Computed values

1. a-In-Ga-O (cation ratio In:Ga = 3:1), In atom (bonded to 5 O; 3.92 Å from the defect) at an O vacancy holding one H (charge +1; as H on metal; the missing O was bonded to 1 In and 2 Ga; nearest metals Ga at 1.7 Å, In at 2.2 Å, Ga at 2.4 Å, Ga at 2.7 Å and Ga at 3.5 Å): HSE06 on r2SCAN geometries (remark: such values missed their lab check, which had only other elements; a learned potential made the glass) C_Q(¹¹⁵In) 270 MHz
2. a-In-Ga-O (cation ratio In:Ga = 1:1), 36 Ga atoms, defect-free, quenched sample 2: r2SCAN meta-GGA (remark: not checked against measurements; a learned potential made the glass) initial-state Ga 1s core-level shift (CLS) from the mean binding energy of all Ga sites, averaged over the 16 with 4 O nearest neighbours 0.03 eV, initial-state Ga 1s core-level shift (CLS) from the mean binding energy of all Ga sites, averaged over the 19 with 5 O nearest neighbours -0.01 eV
3. a-HfO$_{2}$ (6.7 OH/nm²), reaction [C4H10O3P]H* + Hf(MeCp)2Me(OMe) → [C4H10O3P]Hf(MeCp)2(OMe)* + CH4 (Hf(MeCp)2Me(OMe) = methoxo(methyl)bis(methylcyclopentadienyl)hafnium) at a full inhibitor layer of butylphosphonic acid (bound by BuPO3H2 + OH* → PC4H10O3* + H2O; 3.3 per nm²), 1.19 nm² cell: r2SCAN+rVV10 (remark: one patch of a glass that a learned potential made) q$_{Bader}$ of the reacting H atom at the transition state 0.54 e, q$_{Bader}$ of the reacting O atom at the transition state -1.50 e, q$_{Bader}$ of the reacting Hf atom at the transition state 2.30 e, q$_{Bader}$ of the reacting C atom at the transition state -0.55 e
4. surface reaction CH$_{2}$NH$_{2}$* → CH$_{2}$* + NH$_{2}$* on the N termination of ε-phase TaN(10$\bar{1}$1): RPBE//rev-vdW-DF2 (remark: not checked against measurements) ΔE$_{r}$ (each adsorbed species calculated separately) -1.32 eV
5. a-In-Ga-O (cation ratio In:Ga = 1:2), O atom (bonded to 3 Ga at 1.83 to 2.01 Å), defect-free, quenched sample 2: LAK on r2SCAN geometries (remark: such values missed their lab check; a learned potential made the glass) oxygen-17 quadrupolar coupling C_Q 4.86 MHz
6. Ru(0001) (clean surface), surface Ru atom (bonded to 9 Ru, and to N of the adsorbate; 0.1 Å above the adsorbate-free surface's top heavy atom) beside intact adsorbed NMe3, coverage 0.99 per nm²: r2SCAN ΔSCF on r2SCAN+rVV10 geometries (remark: its lab check passed, but had no case like this) Ru 3d5/2 BE (vs. E$_{F}$, one-point calibration to experiment) 279.79 eV, Ru 3d5/2 relative binding energy (substrate line set to zero) -0.20 eV, initial-state contribution to the substrate-referenced ruthenium 3d5/2 binding-energy shift -0.17 eV, final-state contribution to the Ru 3d5/2 core-level shift relative to the substrate peak -0.03 eV
7. Re(0001) bearing 1.0 terrace F per nm², etch step *ReO3 + *F → ReO3F(g) (the Re is an adatom, and takes F from the terrace), 1.05 nm² cell: RPBE//r2SCAN+rVV10 (remark: not checked against measurements; the product is barely a minimum) reaction energy to the adsorbed products, before desorption 0.66 eV, desorption energy of the gaseous reaction product 0.09 eV
8. anatase-phase TiO$_{2}$ in which cerium replaces 2 of the titanium atoms in 8 formula units, one quasi-random cell, stress-free, space group P-1, the ideal anatase cell's axes a ≤ b, single domain at 0 K and fixed strain: DFT-LDA (remark: the same calculation in r2SCAN+rVV10 missed its lab check; the anatase cell is partly reconstructed) dielectric constant along b between fields of ±1 MV/cm 62.0, b-axis polarisation at 1 MV/cm relative to zero field 5.40 μC/cm², stored energy density at 1 MV/cm along the b axis 2.66 J/cm³
9. fluorite PtAl2(110) with one adsorbed N atom per cell, 148 Å² surface cell: r2SCAN meta-GGA (remark: not checked against measurements) k∥-conserving fraction of electron reflection 0.65, proportion of electrons scattered into another band on reflection 0.32
10. formation of C* and O* from CO* on the Rh(211) facet with O preadsorbed at an areal density of 7.5 nm⁻², 1.07 nm² cell: rev-vdW-DF2 (remark: the layer rearranges into a higher form than its reference, and a lower one may exist; the barrier may be too low, as DFT didn't follow the whole path) r(C···O) of the scissile bond in the transition structure 2.26 angstrom, magnitude of the TS imaginary frequency with the slab atoms held fixed 115 cm^-1, net Bader charge of the adsorbate at the transition state -0.90 e, ZPE difference between transition state and initial state -0.04 eV
11. Sb_Ta substitutional defect in amorphous Ta$_{2}$N, mean over sites: r2SCAN meta-GGA (remark: not checked against measurements; a learned potential made the glass) substitution energy relative to bulk Sb and bulk Ta 2.37 eV
12. molybdenum (110) surface with adsorbed AlCl, 1.12 nm² cell: r2SCAN+rVV10//rev-vdW-DF2 (remark: not checked against measurements; at best metastable in rev-vdW-DF2; lies above a mixture of thinner and denser layers in rev-vdW-DF2) average binding energy per adsorbate at 5.3 per nm², with negative meaning bound -3.44 eV
13. CH$_{3}$N(C)CH$_{2}$CHNC(ads) → CH$_{3}$N(C)CH$_{2}$CH(ads) + CN(ads) on mixed-terminated (Al/Co) CoAl(110): harmonic transition-state theory on r2SCAN+rVV10//rev-vdW-DF2 (remark: the same calculation in rev-vdW-DF2 missed its lab check on barriers; the slab's lower magnetic state isn't used) log10 of the forward rate constant in s⁻¹ at 200 °C 5.5, log10 of the forward rate constant in s⁻¹ at 300 °C 6.9, log10 of the forward rate constant in s⁻¹ at 400 °C 7.8
14. Br⁺ + Se + 2e⁻ channel in the electron ionization of gas-phase SeBr: CCSD(T)//ωB97X-D3(BJ) (remark: not checked against measurements) thermochemical threshold at 0 K 13.88 eV
15. (101) surface of α-cristobalite SiO$_{2}$ with 4.9 Q³ silanols/nm², band of the antisymmetric deformation of CH3 bonded to Si (2 modes per cell) at the reacting site after the step O-H* + SiMe2(NMe2)2 → O-SiMe(NMe2)2* + CH4, 1.6 nm² cell: DFT (PBEsol) (remark: not checked against measurements; the product may have lower forms; rough, from few k-points) in-plane IR intensity per cell (x + y) 2.8 km/mol
16. In-Ga-Zn oxide (amorphous, 2:1:1 metal atomic ratio), O atom (bonded to 2 In and 2 Zn; 2.76 Å from the defect) at an O vacancy holding one H (charge -1; as H on metal; the missing O was bonded to 2 In and 2 Zn; nearest metals Zn at 1.5 Å, In at 2.1 Å, In at 2.2 Å, Zn at 2.4 Å and In at 3.4 Å): r2SCAN meta-GGA (remark: such values missed their lab check; a learned potential made the glass; it may ionize in a larger cell; metals trap two of the electrons, and in HSE06 such forms are almost never as stable as charge +1) oxygen-17 quadrupolar coupling C_Q -2.00 MHz, η$_{Q}$ 0.80